r2SCAN+rVV10 gives Ru substituting for Ni at the coincidence interface of NiAl(110) with two sheets of graphene (one solute per 1.04 nm² of interface, 9:20 surface-cell match, rotation angle 30°, graphene under 0.8% and -1.2% in-plane strain) (remark: not checked against measurements; an idealized interface, with no sites tried inside the graphene) an E_seg,min (from a substitutional site in bulk NiAl, negative if bound) of 0.09 eV.

r2SCAN+rVV10 predicts that wurtzite GaN with Sr on 12.5% of the cation sites and Ge on 12.5% of the cation sites (stress-free, one quasi-random Ga36Sr6Ge6N48 cell, uniform polarization reversal through the layered hexagonal structure) has a mean displacement of the anion sublattice relative to the cation sublattice of 1.289 angstrom and an effective charge of an anion over its travel of -2.99 e.

RPBE on rescaled r2SCAN geometries predicts that Ar bound to the Mo vacancy in Mo₃Al [Pm3̄n] (Ar coordinated by 6 Mo and 4 Al) (remark: not checked against measurements) has a ZPE-uncorrected E_bind(Ar_i–vacancy) with attraction taken as positive of 6.30 eV and an energy released when the vacancy captures an interstitial Ar atom (positive if exothermic, with r²SCAN zero-point correction) of 6.33 eV.

HSE06 predicts that a pair made of a Ge-for-Ga substitution and a N self-interstitial in wurtzite gallium nitride (charge +1, spin 1/2, about C1 symmetry, nucleus: Ga with 4 N at 1.91 to 1.94 Å, 2.64 Å from the atom with the most spin) (remark: the isotropic part lacks core polarization) has a ⁶⁹Ga A-tensor eigenvalue of least magnitude of 70.4 MHz, an intermediate-magnitude principal value of the ⁶⁹Ga hyperfine tensor of 71.8 MHz and a gallium-69 hyperfine parameter along the principal axis of strongest coupling of 111 MHz.